Simulation summary

(110) cleavage of ruthenium monosilicide (Pm$\bar{3}$m, cubic) (cut between atomic planes 2.06 Å apart, with Ru and Si outermost on both sides) was studied in RPBE on rescaled r2SCAN geometries (remark: not checked against measurements), where its relaxed work of separation (both faces together, in the 1×1 cell) equals 2.87 J/m², its rigid work of separation (both faces together, unrelaxed) equals 3.14 J/m² and its peak traction (in rigid separation, estimated at r2SCAN's peak opening) equals 27.4 GPa. (001) cleavage of hafnium oxide (P2$_1$/c, monoclinic) (baddeleyite structure, axes a < b < c, β = 100°, cut between atomic planes 0.21 Å apart, with O outermost on both sides, reconstructed in a cell of 5.11 × 10.36 Å) was studied in r2SCAN+rVV10 on r2SCAN geometries (remark: not checked against measurements), where its relaxed work of separation (both faces together, for the lowest structure found in r2SCAN) equals 3.90 J/m². Brittle cleavage along a (111) sheet of Si solutes occupying Cu lattice sites in copper (Fm$\bar{3}$m, cubic) (4.52 Si per nm² or 1 per 4 primitive cells of the plane, neutral cell, cut between atomic planes 2.06 Å apart) was studied in PBEsol on rescaled r2SCAN geometries (remark: not checked against measurements), where its relaxed work of separation (both faces together) equals 2.98 J/m². Within RPBE on rescaled r2SCAN geometries, (100) cleavage of nickel monoaluminide (Pm$\bar{3}$m, cubic) (cut between atomic planes 1.43 Å apart, with Ni outermost on one side and Al on the other) (remark: not checked against measurements; may be of another magnetic state) is found to have a relaxed work of separation (both faces together, in the 1×1 cell) of 4.26 J/m², a rigid work of separation (both faces together, unrelaxed) of 4.42 J/m² and a peak traction (in rigid separation, estimated at r2SCAN's peak opening) of 24.2 GPa. Within r2SCAN+rVV10 on r2SCAN geometries, (311) cleavage of magnesium oxide (Fm$\bar{3}$m, cubic) (with a stepped cut in a cell of 5.14 × 5.93 Å at 107°) (remark: not checked against measurements; may depend on the slab's thickness) is found to have a relaxed work of separation (both faces together, for the lowest structure found in r2SCAN) of 5.01 J/m². Within r2SCAN+rVV10 on r2SCAN geometries, (111) cleavage of barium fluoride (Fm$\bar{3}$m, cubic) (fluorite-type structure, cut between atomic planes 1.79 Å apart, with F outermost on both sides) (remark: not checked against measurements) is found to have a relaxed work of separation (both faces together, in the 1×1 cell) of 0.869 J/m², a rigid work of separation (both faces together, unrelaxed) of 0.904 J/m² and a peak traction (in rigid separation, estimated at r2SCAN's peak opening) of 6.84 GPa. Within PBEsol on rescaled r2SCAN geometries, (110) cleavage of lead sulfide (Fm$\bar{3}$m, cubic) (with a stepped cut in a cell of 5.98 × 8.45 Å) (remark: not checked against measurements; may depend on the slab's thickness) is found to have a relaxed work of separation (both faces together, for the lowest structure found in r2SCAN) of 0.737 J/m². Cleavage through a sheet of interstitial H in the (0001) plane of Co (P63/mmc) (9.56 H per nm² or 1 per 2 primitive cells of the plane, neutral cell, cut between atomic planes 1.98 Å apart) was studied in r2SCAN on rescaled PBEsol geometries (remark: not checked against measurements), where its relaxed work of separation (both faces together) equals 3.40 J/m². (311) cleavage of silicon (Fd$\bar{3}$m, cubic) (cut between atomic planes 0.41 Å apart) was studied in PBEsol on rescaled r2SCAN geometries (remark: not checked against measurements; may be of another magnetic state), where its relaxed work of separation (both faces together, in the 1×1 cell) equals 3.18 J/m², its rigid work of separation (both faces together, unrelaxed) equals 4.39 J/m² and its peak traction (in rigid separation, estimated at r2SCAN's peak opening) equals 27.6 GPa. Within RPBE on rescaled r2SCAN geometries, (101) cleavage of titanium disilicide (Fddd, orthorhombic) (C54 structure, axes b < a < c, cut between atomic planes 1.03 Å apart, with Si outermost on both sides) (remark: not checked against measurements) is found to have a relaxed work of separation (both faces together, in the 1×1 cell) of 3.52 J/m², a rigid work of separation (both faces together, unrelaxed) of 3.74 J/m² and a peak traction (in rigid separation, estimated at r2SCAN's peak opening) of 28.8 GPa. Within PBEsol on rescaled r2SCAN geometries, (11$\bar{2}$0) cleavage of lithium tantalate (R3c, rhombohedral) (LiNbO3-type structure, a cut that shares one atomic plane's atoms between the two sides, with Li and Ta outermost on both sides) (remark: not checked against measurements; may depend on the slab's thickness; the slab may have begun to change phase, so it may depend on the thickness) is found to have a relaxed work of separation (both faces together, in the 1×1 cell) of 2.58 J/m². Within PBEsol on rescaled r2SCAN geometries, brittle cleavage along a (111) sheet of Rh solutes occupying Al lattice sites in aluminum (Fm$\bar{3}$m, cubic) (3.63 Rh per nm² or 1 per 4 primitive cells of the plane, neutral cell, cut between atomic planes 2.30 Å apart) (remark: not checked against measurements) is found to have a relaxed work of separation (both faces together) of 2.06 J/m². Within PBEsol on rescaled r2SCAN geometries, cleavage on the (0001) plane of WC (P-6m2) (WC-type structure, cut between atomic planes 1.42 Å apart, with C outermost on one side and W on the other) (remark: not checked against measurements) is found to have a relaxed work of separation (both faces together, in the 1×1 cell) of 10.35 J/m², a rigid work of separation (both faces together, unrelaxed) of 12.53 J/m² and a peak traction (in rigid separation, estimated at r2SCAN's peak opening) of 98.7 GPa. Within GGA-PBEsol, the C54 TiSi2(001) / about 10 Å of melt-quenched TaN / C54 TiSi2(001) junction (the lowest in energy of 3 small samples, listed from the bottom up, close-packed rows parallel, with a the shortest axis and c the longest) (remark: the same calculation in r2SCAN missed its lab check; a learned potential made the glass; the parted faces rebuild) is found to have a relaxed work of separation (at the weakest rigid cut) of 3.32 J/m². Within r²SCAN, cleavage on the (110) plane of Mo (Im-3m) (cut between atomic planes 2.23 Å apart) (remark: not checked against measurements) is found to have a relaxed work of separation (both faces together, in the 1×1 cell) of 6.02 J/m², a rigid work of separation (both faces together, unrelaxed) of 6.20 J/m², a peak traction (in rigid separation) of 39.3 GPa, an opening at the peak traction of 0.6 Å and a rigid work of separation per broken bond of 0.68 eV. Within r²SCAN, (110) cleavage of tantalum carbide (Fm$\bar{3}$m, cubic) (cut between atomic planes 1.58 Å apart, with Ta and C outermost on both sides) (remark: not checked against measurements; may depend on the slab's thickness; r2SCAN probably overstates the clean faces' magnetism) is found to have a relaxed work of separation (both faces together, in the 1×1 cell) of 6.90 J/m².